First-principles data

p(2×2) asymmetric-dimer reconstruction of clean Ge(100), N atom (in C6H18N3Sn; bonded to 2 C and Sn, and to Ge of the surface; one of 2 alike) of the adsorbed product of the step Sn(NMe2)4 → Sn(NMe2)3* + NMe2*, adsorbed at a surface density of 0.78 × 10¹⁴ per cm² by HSE06 ΔSCF on r2SCAN+rVV10 geometries (remark: its lab check passed, but had no case like this; the product may have lower forms) => N 1s binding energy (referenced to the vacuum level of the adsorbate-free surface, calibrated to one measured line) 404.06 eV
hydroxylated wurtzite ZnO(10-10), with 3.0 terminal OH, 3.0 bridging OH and 3.0 H2O per nm², N atom (in C4H12NSi; bonded to 2 C and Si) of the adsorbed product of the step O-H* + SiH2(NEt2)2 → O-SiH2(NEt2)* + HNEt2, coverage 0.75 per nm² by r2SCAN ΔSCF on r2SCAN+rVV10 geometries (remark: its lab check passed, but had no case like this; the product may have lower forms) => N 1s binding energy (referenced to the vacuum level of the adsorbate-free surface, calibrated to one measured line) 402.72 eV
beta-Si3N4 (10-10) (clean surface), surface N atom (bonded to 2 Si, and to Si of the adsorbate; level with the adsorbate-free surface's top heavy atom) beside reacted SiH4 (split into SiH3 (on N) and H (on Si)), adsorbed at a surface density of 0.76 × 10¹⁴ per cm² by PBEsol ΔSCF on r2SCAN+rVV10 geometries (remark: its lab check passed, but had no case like this; other products may be lower) => N 1s binding energy (referenced to the vacuum level of the adsorbate-free surface, calibrated to one measured line) 403.22 eV, E_B(N 1s) − E_B(substrate N 1s) -0.44 eV
clean (100) surface of TiN, N atom (in H6NSi2; bonded to 2 Si, and to Ti of the surface) of the adsorbed product of the step SiH3(NSi2H6) → SiH3* + NSi2H6*, adsorbed at a surface density of 0.86 × 10¹⁴ per cm² by r2SCAN ΔSCF on r2SCAN+rVV10 geometries (remark: its lab check passed, but had no case like this; the program warned about the relaxation's electronic state; the product may have lower forms) => N 1s binding energy (referenced to the Fermi level, calibrated to one measured line) 397.75 eV, E_B(N 1s) − E_B(substrate N 1s) 0.53 eV, initial-state contribution to the N 1s core-level shift relative to the substrate peak -0.52 eV, final-state term of ΔE_B(N 1s) relative to the substrate peak 1.05 eV
clean Cu(110), N atom (in NH2; bonded to 2 H, and to 2 Cu of the surface) of the adsorbed product of the step NH3 → NH2* + H* (NH3 dissociates at a bond to H), adsorbed at a surface density of 0.93 × 10¹⁴ per cm² by r2SCAN ΔSCF on r2SCAN+rVV10 geometries (remark: the product may have lower forms) => N 1s binding energy (referenced to the Fermi level, calibrated to one measured line) 397.56 eV
clean (10-10) surface of AlN, surface N atom (bonded to 3 Al, and to W of the adsorbate; 0.1 Å above the adsorbate-free surface's top heavy atom; one of 2 alike) beside reacted W(NtBu)2(NMe2)2 (split into C10H24N3W (on Al and N) and C2H6N (on Al)), adsorbed at a surface density of 0.59 × 10¹⁴ per cm² by PBEsol ΔSCF on r2SCAN+rVV10 geometries (remark: its lab check passed, but had no case like this; other products may be lower) => N 1s binding energy (referenced to the vacuum level of the adsorbate-free surface, calibrated to one measured line) 401.55 eV, E_B(N 1s) − E_B(substrate N 1s) 0.20 eV
monoclinic HfO2(010) slab contacted on both sides by TiN(001), with a surplus of 3.7 O atoms nm⁻², added N atom (bonded to 1 Ti at 1.84 Å and 3 Hf at 2.18 to 2.63 Å; 2.1 Å into the monoclinic HfO2(010) from the electrode's outer plane) at N on O's site (2.1 Å into the monoclinic HfO2(010) from the electrode's outer plane) in a stack by r2SCAN ΔSCF (remark: atoms' shifts narrowly missed their lab check; one small model of the interface) => N 1s BE (vs. E_F, calibrated to one measured line) 395.86 eV, E_B(N 1s) − mean E_B(N 1s, defect-free electrode interior) -1.30 eV
clean, dimerized Si0.5Ge0.5(100) with p(2x2) dimer buckling, N atom (in H6NSi2; bonded to 2 Si, and to Si of the surface) of reacted trisilylamine (split into SiH3 (on Ge) and H6NSi2 (on Si)), adsorbed at a surface density of 0.82 × 10¹⁴ per cm² by HSE06 ΔSCF on r2SCAN+rVV10 geometries (remark: its lab check passed, but had no case like this; one random arrangement of the alloy; other products may be lower) => N 1s binding energy (referenced to the vacuum level of the adsorbate-free surface, calibrated to one measured line) 402.34 eV